Relaxed structures from a DFT study of an O vacancy holding one H in amorphous In-Nb oxide (In:Nb = 5:1)

They can include metastable forms and reference structures, such as a clean host or a free molecule. Learned potentials proposed many of the starting structures, and made any amorphous part.

A periodic cell (In50Nb10O100), relaxed in r2SCAN:
160
Lattice="12.7522 0 0 0 12.7522 0 0 0 12.7522" pbc="T T T"
In 4.523 0.879 0.082
O 12.441 12.013 0.178
In 11.817 3.027 0.348
In 1.984 10.207 0.31
O 0.873 1.902 0.438
O 3.64 8.734 0.357
In 7.685 2.11 0.543
O 3.693 2.709 0.621
O 4.456 5.682 0.745
O 7.28 0.063 1.014
In 2.684 6.858 0.992
Nb 12.256 8.239 0.957
O 11.025 9.63 1.27
O 6.39 9.966 1.401
O 2.413 11.9 1.377
O 8.712 4.539 1.488
O 7.015 7.198 1.52
In 6.528 5.087 1.568
In 0.542 0.322 1.77
O 11.152 1.518 1.828
O 1.141 8.977 1.793
O 6.459 2.837 1.989
O 2.036 5.122 2.03
O 9.583 11.989 1.956
O 4.657 0.214 2.056
O 11.534 4.328 2.056
In 4.823 8.835 2.12
Nb 7.648 11.266 2.067
In 3.787 4.021 2.179
O 12.128 7.111 2.39
Nb 9.892 4.725 2.962
O 9.657 6.599 3.03
O 3.226 7.707 3.019
O 8.654 9.74 2.974
In 0.396 5.284 3.218
In 10.649 10.464 3.205
Nb 3.31 11.997 3.181
O 12.024 12.121 3.154
O 5.35 5.09 3.296
In 7.934 7.833 3.313
O 1.774 0.75 3.446
Nb 10.437 0.845 3.416
In 5.844 1.298 3.39
O 4.35 10.409 3.456
O 6.972 11.86 3.729
O 8.535 1.275 3.784
O 4.053 2.693 3.765
O 10.197 2.91 3.926
O 5.936 8.19 3.894
O 1.834 10.903 3.893
In 1.373 8.774 3.983
In 4.458 6.659 4.432
O 11.83 9.256 4.4
O 8.416 4.524 4.479
O 11.279 5.211 4.533
O 4.252 0.164 4.588
In 11.088 7.296 4.629
O 9.963 11.942 4.598
O 0.956 3.718 4.744
O 0.746 6.803 4.684
O 11.71 1.217 4.935
In 2.367 2.168 4.914
In 0.5 12.251 4.878
O 6.58 2.315 5.085
Nb 8.56 2.7 5.189
O 3.289 5.114 5.171
In 5.29 9.689 5.246
O 8.693 7.547 5.261
In 5.01 3.779 5.351
In 11.843 3.37 5.577
In 8.177 11.743 5.622
O 5.819 5.58 6.021
O 1.288 9.373 6.007
O 1.935 0.416 6.131
O 4.193 8.01 6.104
In 1.618 5.534 6.243
In 7.898 5.797 6.245
O 7.065 10.074 6.364
O 8.673 0.845 6.484
O 10.097 2.856 6.543
O 3.734 2.52 6.607
In 4.048 0.212 6.694
O 10.96 7.97 6.671
In 12.103 9.716 6.728
O 4.29 10.766 6.734
O 12.274 11.801 6.72
O 7.725 3.571 6.908
In 10.811 0.661 6.995
In 8.768 8.66 7.071
O 9.602 10.639 7.132
O 6.118 12.711 7.103
O 12.598 4.583 7.234
In 2.847 9.328 7.346
O 9.648 5.751 7.454
O 12.587 1.633 7.675
In 4.955 6.589 7.692
O 1.02 6.979 7.665
O 7.091 7.328 7.665
In 7.101 1.62 7.775
In 11.647 6.426 7.901
O 3.076 5.267 8.124
In 1.12 12.706 8.071
In 6.138 10.885 8.153
In 9.249 3.96 8.389
O 3.187 0.363 8.607
O 1.66 10.546 8.553
In 3.567 3.152 8.73
O 3.615 7.922 8.748
O 5.573 2.58 8.755
In 0.002 3.29 8.948
O 11.872 9.487 8.856
O 10.278 0.274 9.056
O 8.847 8.718 9.212
In 9.571 10.974 9.225
Nb 2.079 6.669 9.345
O 8.283 2.177 9.464
O 10.777 3.191 9.509
O 5.698 5.747 9.482
O 4.771 10.304 9.513
O 7.573 11.566 9.537
In 7.438 6.953 9.738
O 1.747 2.633 9.756
O 0.788 5.338 9.917
O 11.344 6.575 9.942
O 1.194 8.183 9.926
O 8.193 4.889 9.97
O 0.306 12.024 9.967
Nb 0.431 10.037 10.092
In 3.649 11.958 10.264
In 6.484 3.337 10.444
Nb 9.917 1.552 10.499
In 10.294 8.255 10.667
O 4.125 3.786 10.754
In 4.079 8.8 10.834
O 10.668 10.325 10.899
O 3.147 6.767 11.047
O 2.525 10.345 11.059
O 11.64 1.715 11.335
O 5.96 7.893 11.261
In 4.901 5.682 11.436
In 0.635 0.521 11.545
O 2.767 0.727 11.519
Nb 12.458 5.839 11.537
O 9.258 0.106 11.581
O 8.623 7.178 11.58
In 7.176 12.101 11.559
O 6.363 1.603 11.725
In 2.382 3.045 11.812
O 5.123 11.902 11.796
O 9.173 2.769 12.046
In 8.916 5.004 11.963
O 0.238 9.522 11.961
O 10.976 4.766 12.098
O 0.661 4.285 12.171
O 6.756 4.641 12.223
O 11.237 7.347 12.339
O 8.311 10.473 12.635
O 0.845 6.901 12.712
In 7.38 8.563 12.679
In 10.417 11.345 12.743

A periodic cell (HIn50Nb10O99, charge +1), relaxed in r2SCAN:
160
Lattice="12.7522 0 0 0 12.7522 0 0 0 12.7522" pbc="T T T"
In 4.564 0.906 0.078
In 10.393 11.393 0.069
O 12.387 12.059 0.151
In 11.8 3.039 0.335
O 3.618 8.733 0.348
In 1.97 10.204 0.299
O 0.866 1.916 0.427
In 7.709 2.122 0.567
O 3.701 2.718 0.648
O 4.426 5.689 0.715
O 7.287 0.071 1.025
In 2.667 6.87 1.012
Nb 12.24 8.253 0.969
O 11.014 9.659 1.263
O 6.372 9.968 1.383
O 2.364 11.889 1.388
O 8.698 4.517 1.469
In 6.506 5.095 1.547
O 7.019 7.197 1.506
In 0.516 0.336 1.763
O 11.154 1.514 1.825
O 1.107 9.004 1.791
O 4.641 0.212 2.048
O 6.451 2.842 1.988
O 11.511 4.323 2.044
O 2.02 5.135 2.039
O 9.566 12.01 1.999
In 4.804 8.844 2.111
Nb 7.616 11.265 2.072
In 3.771 4.035 2.197
O 12.088 7.108 2.364
Nb 9.864 4.714 2.955
O 9.637 6.581 3.021
O 3.207 7.721 3.022
O 8.64 9.741 2.963
In 0.354 5.282 3.189
In 10.629 10.458 3.221
Nb 3.292 11.995 3.172
O 12.021 12.107 3.151
O 5.332 5.111 3.275
In 7.931 7.83 3.303
Nb 10.434 0.837 3.414
In 5.798 1.326 3.387
O 4.344 10.419 3.445
O 1.756 0.744 3.451
O 6.947 11.825 3.748
O 8.527 1.241 3.816
O 4.041 2.719 3.792
O 10.175 2.897 3.911
O 5.939 8.202 3.881
O 1.837 10.888 3.929
In 1.32 8.788 4.012
In 4.457 6.669 4.419
O 11.777 9.232 4.415
O 8.403 4.51 4.473
O 11.264 5.2 4.529
O 4.232 0.174 4.579
O 9.983 11.942 4.618
O 0.961 3.725 4.741
O 0.711 6.804 4.653
In 11.046 7.281 4.675
O 11.716 1.217 4.924
In 2.362 2.15 4.924
In 0.493 12.244 4.885
O 6.566 2.311 5.086
Nb 8.546 2.683 5.186
O 3.313 5.138 5.229
In 5.313 9.713 5.226
O 8.727 7.535 5.254
In 5 3.775 5.402
In 11.837 3.353 5.565
In 8.18 11.742 5.598
O 5.835 5.588 6.013
O 1.181 9.367 6.05
O 1.942 0.395 6.145
O 4.21 8.021 6.082
In 1.57 5.505 6.17
In 7.911 5.777 6.234
O 7.089 10.069 6.372
O 8.675 0.82 6.505
O 10.087 2.844 6.531
O 3.725 2.502 6.624
In 4.053 0.176 6.685
O 10.975 7.97 6.747
O 4.294 10.752 6.724
O 12.275 11.835 6.744
In 11.977 9.782 6.769
O 7.714 3.553 6.911
In 10.812 0.682 6.999
In 8.761 8.64 7.068
O 9.674 10.582 7.068
O 6.119 12.693 7.114
O 12.593 4.561 7.224
In 2.832 9.295 7.278
O 9.659 5.732 7.436
O 12.596 1.666 7.643
O 1.052 6.927 7.633
In 4.991 6.611 7.676
O 7.118 7.315 7.675
In 7.112 1.594 7.786
In 11.664 6.382 7.901
In 1.125 12.746 8.085
O 3.09 5.216 8.194
In 6.168 10.873 8.163
In 9.238 3.95 8.38
O 1.739 10.576 8.505
O 3.231 0.462 8.626
O 3.619 7.921 8.715
O 5.598 2.553 8.776
In 3.553 2.921 8.787
In 12.748 3.287 8.955
O 10.32 0.229 9.072
O 11.661 9.768 9.093
O 8.86 8.754 9.208
In 9.646 10.937 9.167
Nb 2.147 6.545 9.261
O 8.308 2.154 9.468
O 10.767 3.174 9.488
O 5.689 5.759 9.479
O 4.789 10.33 9.519
O 7.648 11.528 9.532
O 1.691 2.583 9.826
In 7.431 6.947 9.755
O 1.164 8.196 9.797
O 0.777 5.337 9.912
O 11.357 6.595 9.927
O 8.191 4.876 9.968
Nb 0.612 9.982 10.038
O 0.41 12.04 9.962
In 3.678 11.985 10.272
In 6.5 3.34 10.448
Nb 9.935 1.551 10.498
In 10.317 8.273 10.638
O 4.102 3.748 10.752
In 4.094 8.791 10.8
O 3.112 6.781 10.988
H 10.28 10.197 11.092
O 2.565 10.339 11.059
O 11.655 1.746 11.316
O 5.967 7.903 11.253
In 4.859 5.66 11.414
In 0.653 0.544 11.523
O 2.803 0.725 11.545
Nb 12.47 5.869 11.534
In 7.213 12.106 11.547
O 9.307 0.07 11.58
O 8.636 7.19 11.559
O 6.402 1.619 11.734
O 5.166 11.928 11.784
In 2.371 3.06 11.861
O 0.179 9.632 11.884
In 8.917 5.009 11.962
O 9.205 2.752 12.054
O 10.982 4.795 12.078
O 0.673 4.341 12.207
O 6.749 4.659 12.208
O 11.24 7.39 12.312
O 0.849 6.978 12.692
In 7.387 8.568 12.677
O 8.326 10.49 12.676

A periodic cell (HIn50Nb10O99, charge +1), relaxed in HSE06:
160
Lattice="12.7522 0 0 0 12.7522 0 0 0 12.7522" pbc="T T T"
In 4.539 0.922 0.07
In 10.378 11.392 0.075
O 12.356 12.068 0.155
In 11.771 3.033 0.331
In 1.994 10.195 0.288
O 0.825 1.9 0.419
O 3.631 8.749 0.371
In 7.714 2.064 0.582
O 3.653 2.724 0.664
O 4.39 5.715 0.689
Nb 12.26 8.257 0.926
In 2.66 6.923 1.044
O 7.289 0.035 1.069
O 11.07 9.671 1.24
O 6.398 9.953 1.395
O 2.352 11.862 1.413
O 8.696 4.534 1.487
In 6.498 5.112 1.526
O 7.08 7.173 1.496
In 0.507 0.332 1.757
O 11.125 1.505 1.845
O 1.132 8.967 1.773
O 6.459 2.872 1.956
O 9.575 11.994 2.013
O 4.603 0.259 2.05
O 11.479 4.299 2.051
O 2.007 5.2 2.071
In 4.787 8.91 2.129
Nb 7.645 11.224 2.1
In 3.74 4.098 2.159
O 12.068 7.107 2.29
O 8.717 9.682 2.874
Nb 9.839 4.697 2.964
In 0.302 5.294 3.144
O 9.64 6.552 3.068
O 3.22 7.765 3.054
O 5.299 5.158 3.237
In 10.668 10.441 3.201
Nb 3.266 12.017 3.183
O 12.031 12.117 3.151
In 7.947 7.827 3.292
O 1.745 0.757 3.443
Nb 10.439 0.816 3.423
In 5.658 1.479 3.352
O 4.342 10.479 3.451
O 3.98 2.824 3.799
O 7.01 11.62 3.797
O 8.547 1.171 3.892
O 10.13 2.874 3.895
O 5.96 8.244 3.851
In 1.311 8.796 4.004
O 1.838 10.91 3.954
In 4.483 6.711 4.423
O 11.794 9.206 4.395
O 8.42 4.482 4.497
O 11.263 5.185 4.52
O 4.202 0.239 4.564
O 0.672 6.802 4.608
O 10.032 11.904 4.613
O 0.954 3.737 4.748
In 11.044 7.272 4.681
O 11.708 1.224 4.917
In 2.343 2.156 4.928
In 0.48 12.266 4.887
O 6.548 2.364 5.031
Nb 8.533 2.646 5.187
In 5.378 9.77 5.205
O 3.343 5.239 5.339
O 8.722 7.548 5.262
In 4.969 3.813 5.44
In 11.809 3.357 5.542
In 8.257 11.707 5.607
O 5.873 5.589 6.017
O 1.924 0.42 6.14
In 1.51 5.51 6.103
O 4.31 8.074 6.074
O 1.208 9.301 6.051
In 7.941 5.769 6.225
O 7.103 10.102 6.42
O 8.658 0.781 6.54
O 10.082 2.797 6.51
O 3.715 2.524 6.626
In 4.033 0.199 6.685
O 11.001 7.948 6.745
O 4.304 10.791 6.671
O 12.275 11.81 6.725
In 12.025 9.752 6.794
O 7.728 3.498 6.915
In 10.808 0.67 7.019
In 8.768 8.637 7.076
O 9.69 10.559 7.089
O 12.577 4.525 7.222
In 2.88 9.336 7.248
O 6.056 12.745 7.205
O 9.677 5.676 7.416
O 1.047 6.856 7.628
O 12.58 1.607 7.684
In 5.035 6.659 7.654
O 7.166 7.291 7.687
In 7.103 1.605 7.822
In 11.659 6.349 7.902
In 1.126 12.715 8.083
In 6.171 10.914 8.179
O 3.12 5.187 8.278
In 9.226 3.928 8.39
O 1.73 10.567 8.477
O 3.204 0.445 8.622
O 3.602 7.916 8.65
O 5.602 2.606 8.801
In 3.562 2.981 8.796
In 12.733 3.251 8.939
O 10.3 0.212 9.098
O 11.693 9.763 9.095
Nb 2.168 6.532 9.222
O 8.89 8.738 9.202
In 9.646 10.911 9.182
O 8.301 2.133 9.497
O 10.755 3.137 9.477
O 5.669 5.829 9.482
O 4.762 10.343 9.479
O 7.651 11.486 9.57
O 1.7 2.634 9.807
In 7.427 6.94 9.774
O 1.178 8.213 9.755
O 0.809 5.374 9.949
O 11.365 6.563 9.918
O 8.174 4.855 9.967
Nb 0.641 9.959 10.028
O 0.449 12.024 9.971
In 3.659 11.992 10.266
Nb 9.917 1.524 10.503
In 6.494 3.325 10.495
In 10.323 8.237 10.615
O 4.1 3.745 10.785
In 4.112 8.794 10.759
O 3.136 6.832 10.937
H 10.283 10.199 11.068
O 2.591 10.327 11.051
O 5.993 7.967 11.24
O 11.62 1.731 11.319
In 4.824 5.659 11.396
In 0.617 0.525 11.527
Nb 12.484 5.856 11.532
O 8.644 7.175 11.547
O 9.281 0.079 11.604
O 2.775 0.725 11.553
In 7.206 12.059 11.578
O 6.383 1.626 11.776
O 5.158 11.962 11.76
In 2.345 3.046 11.854
O 0.227 9.629 11.88
In 8.916 4.99 11.955
O 9.186 2.745 12.074
O 10.979 4.803 12.076
O 0.648 4.317 12.207
O 6.735 4.698 12.195
O 11.273 7.402 12.274
O 0.862 6.952 12.674
In 7.401 8.549 12.684
O 8.333 10.471 12.672

A periodic cell (In50Nb10O100), relaxed in HSE06:
160
Lattice="12.7522 0 0 0 12.7522 0 0 0 12.7522" pbc="T T T"
In 4.507 0.912 0.073
O 12.402 12.016 0.184
In 11.791 3.023 0.345
In 1.991 10.189 0.295
O 0.83 1.884 0.436
O 3.64 8.743 0.375
In 7.695 2.062 0.55
O 3.649 2.725 0.623
O 4.427 5.709 0.726
Nb 12.269 8.227 0.935
O 7.275 0.039 1.048
In 2.675 6.901 1.029
O 11.075 9.628 1.257
O 6.396 9.947 1.427
O 2.384 11.86 1.405
O 8.718 4.549 1.512
O 7.085 7.165 1.519
In 6.529 5.096 1.555
In 0.526 0.313 1.765
O 11.119 1.513 1.848
O 1.153 8.944 1.774
O 6.468 2.852 1.959
O 9.585 11.972 1.967
O 4.609 0.25 2.052
In 3.761 4.071 2.146
O 11.511 4.308 2.066
O 2.026 5.174 2.058
In 4.788 8.903 2.139
Nb 7.663 11.236 2.082
O 12.113 7.098 2.335
O 8.708 9.696 2.907
Nb 9.877 4.71 2.976
O 3.228 7.747 3.049
O 9.664 6.572 3.083
In 0.36 5.278 3.196
In 10.673 10.448 3.19
Nb 3.278 12.015 3.19
O 12.027 12.127 3.156
O 5.325 5.12 3.263
In 7.949 7.832 3.309
O 1.76 0.756 3.439
Nb 10.443 0.825 3.425
In 5.727 1.411 3.357
O 4.341 10.463 3.473
O 4.006 2.767 3.758
O 7.02 11.72 3.758
O 8.561 1.212 3.853
O 10.164 2.891 3.917
O 5.947 8.223 3.862
O 1.832 10.917 3.927
In 1.358 8.778 3.983
In 4.482 6.69 4.428
O 11.838 9.229 4.386
O 8.435 4.495 4.503
O 11.282 5.192 4.532
O 4.219 0.217 4.574
In 11.097 7.281 4.646
O 10.004 11.906 4.599
O 0.711 6.796 4.651
O 0.952 3.723 4.757
O 11.702 1.217 4.932
In 2.356 2.172 4.912
In 0.485 12.271 4.882
O 6.569 2.356 5.028
Nb 8.554 2.665 5.19
O 3.306 5.181 5.216
In 5.341 9.725 5.227
O 8.682 7.557 5.273
In 4.987 3.808 5.361
In 11.821 3.369 5.562
In 8.232 11.719 5.613
O 5.846 5.575 6.018
O 1.304 9.306 6.017
O 1.919 0.44 6.126
O 4.272 8.045 6.087
In 1.582 5.533 6.199
In 7.921 5.786 6.238
O 7.071 10.108 6.393
O 8.65 0.811 6.511
O 10.096 2.807 6.528
O 3.727 2.546 6.603
In 4.028 0.229 6.691
O 10.985 7.954 6.682
In 12.139 9.69 6.75
O 4.306 10.793 6.693
O 12.277 11.775 6.706
O 7.74 3.523 6.908
In 10.802 0.646 7.014
In 8.765 8.655 7.078
O 6.056 0.014 7.185
O 12.592 4.543 7.236
O 9.596 10.62 7.156
In 2.898 9.348 7.309
O 9.67 5.695 7.431
O 12.571 1.572 7.711
In 4.995 6.614 7.678
O 1.006 6.915 7.658
O 7.124 7.296 7.665
In 7.093 1.634 7.806
In 11.644 6.39 7.907
O 3.113 5.291 8.143
In 1.123 12.682 8.067
In 6.132 10.926 8.156
In 9.241 3.937 8.397
O 1.705 10.548 8.52
O 3.167 0.343 8.6
In 3.588 3.212 8.732
O 3.63 7.931 8.693
O 5.584 2.641 8.774
In 12.74 3.247 8.93
O 11.902 9.543 8.883
O 10.257 0.261 9.079
O 8.866 8.664 9.197
In 9.548 10.955 9.235
Nb 2.111 6.659 9.304
O 8.281 2.166 9.487
O 10.77 3.158 9.497
O 5.698 5.798 9.492
O 4.766 10.33 9.496
O 7.561 11.529 9.57
O 1.764 2.696 9.723
In 7.449 6.948 9.748
O 1.255 8.206 9.848
O 11.372 6.575 9.941
O 8.194 4.877 9.971
O 0.829 5.381 9.955
O 0.369 12.002 9.978
Nb 0.52 10.016 10.056
In 3.641 11.974 10.264
Nb 9.9 1.53 10.507
In 6.482 3.342 10.481
In 10.297 8.237 10.666
O 4.117 3.807 10.771
In 4.101 8.805 10.792
O 10.538 10.294 10.93
O 3.171 6.81 10.989
O 2.569 10.339 11.06
O 11.61 1.699 11.335
O 5.974 7.932 11.265
In 4.885 5.7 11.429
O 2.737 0.738 11.523
Nb 12.475 5.832 11.536
O 9.228 0.118 11.597
In 0.6 0.5 11.557
O 8.629 7.17 11.58
In 7.167 12.064 11.586
O 6.347 1.627 11.756
In 2.363 3.042 11.79
O 5.115 11.952 11.781
O 0.265 9.536 11.909
In 8.921 4.994 11.961
O 9.163 2.766 12.064
O 10.981 4.771 12.088
O 0.644 4.267 12.169
O 6.752 4.679 12.216
O 11.266 7.342 12.321
O 0.864 6.895 12.689
In 7.386 8.544 12.698
O 8.282 10.467 12.668
In 10.393 11.329 12.748

A periodic cell (HIn50Nb10O99, charge -1), relaxed in r2SCAN:
160
Lattice="12.7522 0 0 0 12.7522 0 0 0 12.7522" pbc="T T T"
In 10.348 11.42 0.013
In 4.582 1.028 0.074
O 12.317 12.082 0.19
O 3.656 8.687 0.35
In 2.05 10.145 0.339
In 11.732 3.023 0.359
O 0.828 1.897 0.501
In 7.752 2.186 0.546
O 3.669 2.8 0.636
O 4.387 5.688 0.741
Nb 12.209 8.259 0.823
O 7.261 0.136 0.998
In 2.615 6.885 1.047
O 10.966 9.644 1.197
O 6.341 10 1.299
O 2.298 11.871 1.397
O 8.623 4.554 1.539
In 6.457 5.106 1.543
O 6.873 7.272 1.531
In 0.448 0.318 1.822
O 1.103 8.908 1.76
O 11.117 1.477 1.914
O 4.564 0.25 2.016
O 6.432 2.814 1.961
O 1.956 5.125 2.024
Nb 7.584 11.291 1.987
O 9.528 11.993 1.985
O 11.442 4.239 2.111
O 12.058 7.027 2.15
In 4.898 8.713 2.075
In 3.706 4.05 2.248
O 8.564 9.739 2.886
Nb 9.809 4.687 3.012
O 9.606 6.582 3.049
O 3.235 7.684 3.014
Nb 3.303 11.947 3.134
In 0.285 5.287 3.166
In 10.568 10.418 3.182
O 11.989 12.048 3.224
O 5.32 5.079 3.278
In 7.909 7.829 3.319
In 5.768 1.326 3.359
O 4.367 10.379 3.351
O 1.727 0.678 3.49
Nb 10.412 0.789 3.503
O 6.84 11.92 3.605
O 4.016 2.682 3.797
O 5.933 8.159 3.921
O 1.862 10.819 3.916
O 8.519 1.14 4.017
O 10.092 2.869 3.971
In 1.233 8.763 3.994
O 11.745 9.149 4.292
In 4.445 6.63 4.431
O 8.383 4.512 4.512
O 11.239 5.204 4.543
O 4.222 0.117 4.562
O 0.704 6.781 4.631
O 9.901 11.848 4.643
O 0.927 3.672 4.697
In 10.94 7.279 4.717
In 2.339 2.108 4.938
In 0.532 12.14 4.921
O 11.691 1.175 4.962
O 6.545 2.316 5.061
O 3.283 5.055 5.134
In 5.26 9.692 5.199
Nb 8.498 2.685 5.317
O 8.7 7.567 5.28
In 4.992 3.733 5.438
In 7.977 11.945 5.458
In 11.824 3.337 5.567
O 5.814 5.567 6.009
O 1.092 9.415 6.047
O 4.151 7.986 6.059
O 7.123 10.109 6.143
O 1.975 0.344 6.171
In 1.612 5.506 6.163
In 7.919 5.769 6.259
O 8.675 0.805 6.638
O 3.716 2.467 6.639
O 10.122 2.802 6.598
In 4.096 0.093 6.67
O 10.94 7.976 6.75
O 4.275 10.684 6.729
O 12.309 11.843 6.776
O 7.729 3.576 6.934
In 11.917 9.801 6.901
In 10.822 0.635 7.029
O 6.177 12.568 6.977
In 8.653 8.769 7.059
O 12.671 4.527 7.193
O 9.823 10.567 7.234
O 9.743 5.65 7.337
In 2.773 9.253 7.255
O 1.063 6.944 7.617
O 12.608 1.642 7.676
In 5.002 6.576 7.693
O 7.159 7.22 7.694
In 11.703 6.353 7.798
O 3.157 5.333 8.079
In 1.153 12.745 8.116
In 7.222 1.176 8.168
In 6.292 10.735 8.181
In 9.275 3.956 8.401
O 1.821 10.601 8.537
O 3.302 0.452 8.627
O 3.707 7.965 8.707
O 5.678 2.404 8.787
In 3.612 2.723 8.815
O 7.869 9.49 8.937
In 0.032 3.294 8.952
O 10.315 0.29 9.12
O 11.851 9.661 9.093
Nb 2.195 6.552 9.264
In 9.433 10.996 9.266
O 7.524 12.154 9.434
O 10.823 3.241 9.549
O 5.726 5.655 9.514
O 8.377 2.273 9.576
O 4.879 10.404 9.585
O 1.71 2.519 9.79
O 11.444 6.282 9.834
In 7.398 6.963 9.799
O 1.29 8.192 9.82
O 0.961 5.27 9.931
O 8.251 4.925 9.99
O 0.468 12.034 10.005
Nb 0.671 9.982 10.067
In 10.188 7.993 10.281
In 3.709 11.992 10.302
In 6.518 3.454 10.36
Nb 10.006 1.576 10.516
O 4.09 3.714 10.708
In 4.129 8.803 10.757
H 10.315 10.769 10.869
O 3.187 6.778 10.958
O 2.641 10.345 11.102
O 11.714 1.74 11.323
O 5.965 7.881 11.255
In 4.847 5.625 11.45
Nb 12.484 5.837 11.481
In 7.173 12.286 11.54
In 0.675 0.508 11.601
O 2.808 0.766 11.554
O 9.25 0.259 11.689
O 6.425 1.731 11.718
O 8.579 7.138 11.684
In 2.333 3.063 11.832
O 5.157 12.029 11.832
O 0.264 9.657 11.933
In 8.932 5.024 12.014
O 11.313 7.506 12.06
O 9.361 2.853 12.205
O 0.611 4.247 12.164
O 6.739 4.654 12.222
O 11.001 4.917 12.234
O 0.885 6.942 12.593
O 8.287 10.569 12.577
In 7.397 8.609 12.652

A periodic cell (HIn50Nb10O99, charge -1), relaxed in HSE06:
160
Lattice="12.7522 0 0 0 12.7522 0 0 0 12.7522" pbc="T T T"
In 10.313 11.409 0.014
In 4.544 1.039 0.067
O 12.267 12.068 0.196
In 11.692 3.008 0.343
In 2.086 10.116 0.342
O 3.673 8.679 0.385
O 0.767 1.863 0.496
In 7.721 2.204 0.552
O 3.603 2.785 0.638
O 4.376 5.683 0.735
Nb 12.219 8.271 0.783
O 7.27 0.137 0.978
In 2.62 6.909 1.079
O 10.978 9.637 1.179
O 6.351 10.013 1.314
O 2.272 11.831 1.424
In 6.448 5.15 1.546
O 6.89 7.289 1.548
O 8.604 4.571 1.583
In 0.428 0.297 1.818
O 1.109 8.876 1.754
O 11.094 1.469 1.943
O 4.521 0.266 2.013
O 6.398 2.823 1.956
Nb 7.588 11.307 1.972
O 9.519 11.989 1.985
O 11.4 4.234 2.101
O 1.969 5.156 2.061
O 12.028 7.022 2.069
In 4.902 8.749 2.097
In 3.707 4.062 2.213
O 8.565 9.755 2.877
Nb 9.793 4.689 3.029
O 3.259 7.703 3.035
In 0.236 5.315 3.084
O 9.59 6.574 3.102
Nb 3.28 11.957 3.141
In 10.567 10.418 3.169
O 11.98 12.055 3.233
In 5.709 1.363 3.35
O 5.293 5.108 3.269
In 7.92 7.858 3.333
O 4.357 10.415 3.363
O 1.712 0.681 3.481
Nb 10.417 0.782 3.517
O 6.842 11.954 3.565
O 3.988 2.735 3.798
O 5.947 8.188 3.918
O 1.856 10.833 3.948
O 10.074 2.874 3.963
In 1.209 8.781 3.993
O 8.545 1.134 4.068
O 11.743 9.127 4.236
In 4.457 6.656 4.446
O 11.248 5.204 4.523
O 4.189 0.152 4.551
O 8.405 4.507 4.552
O 0.682 6.777 4.563
O 9.899 11.84 4.633
O 0.929 3.681 4.706
In 10.946 7.281 4.727
In 2.337 2.108 4.928
In 0.523 12.161 4.921
O 11.686 1.183 4.957
O 6.55 2.348 5.026
In 5.27 9.713 5.195
Nb 8.498 2.685 5.325
O 3.323 5.125 5.261
O 8.699 7.596 5.315
In 4.99 3.752 5.437
In 7.967 11.991 5.409
In 11.799 3.344 5.528
O 5.86 5.556 6.032
In 1.528 5.485 6.055
O 4.221 8.014 6.062
O 1.109 9.331 6.066
O 7.122 10.176 6.119
O 1.957 0.369 6.166
In 7.951 5.78 6.279
O 3.725 2.478 6.622
O 10.128 2.774 6.577
In 4.074 0.124 6.67
O 8.675 0.777 6.659
O 11.044 7.918 6.732
O 4.271 10.716 6.699
O 12.308 11.812 6.753
In 10.825 0.619 7.028
O 7.75 3.52 6.954
In 11.956 9.766 6.959
O 6.143 12.624 6.982
In 8.598 8.809 7.064
O 12.652 4.486 7.182
In 2.814 9.259 7.248
O 9.76 5.608 7.337
O 9.881 10.485 7.282
O 1.125 6.826 7.613
O 12.596 1.569 7.717
In 5.048 6.552 7.712
O 7.192 7.2 7.739
In 11.72 6.311 7.814
In 1.162 12.707 8.116
In 7.21 1.217 8.159
O 3.276 5.254 8.231
In 6.255 10.811 8.165
In 9.277 3.941 8.415
O 1.834 10.595 8.517
O 3.287 0.468 8.623
O 3.739 7.937 8.664
O 5.683 2.45 8.798
In 3.626 2.809 8.793
In 0.017 3.243 8.925
O 7.807 9.574 8.881
O 10.297 0.285 9.117
O 11.918 9.615 9.125
Nb 2.243 6.504 9.239
In 9.372 11.007 9.258
O 7.494 12.202 9.441
O 10.822 3.207 9.533
O 4.839 10.434 9.542
O 8.377 2.266 9.596
O 5.758 5.652 9.564
O 1.735 2.591 9.744
O 11.478 6.254 9.837
In 7.415 6.942 9.846
O 1.374 8.204 9.77
O 8.27 4.903 10.012
O 1.005 5.306 9.982
O 0.519 11.998 10.016
Nb 0.728 9.938 10.068
In 10.189 7.959 10.257
In 3.676 12.007 10.293
In 6.528 3.462 10.38
Nb 9.992 1.549 10.502
O 4.091 3.689 10.747
In 4.157 8.801 10.701
H 10.265 10.73 10.828
O 3.233 6.809 10.929
O 2.682 10.327 11.11
O 6.005 7.957 11.23
O 11.687 1.717 11.308
In 4.808 5.583 11.453
Nb 12.502 5.823 11.488
In 7.152 12.321 11.538
In 0.623 0.467 11.612
O 2.754 0.763 11.559
O 9.246 0.245 11.668
O 6.41 1.751 11.733
O 8.577 7.118 11.724
In 2.3 3.033 11.806
O 5.138 12.079 11.801
O 0.321 9.63 11.941
In 8.94 5.015 12.032
O 11.352 7.512 12.022
O 9.36 2.842 12.245
O 0.586 4.21 12.158
O 6.744 4.657 12.243
O 11.004 4.92 12.224
O 0.899 6.903 12.596
O 8.275 10.574 12.582
In 7.402 8.611 12.661
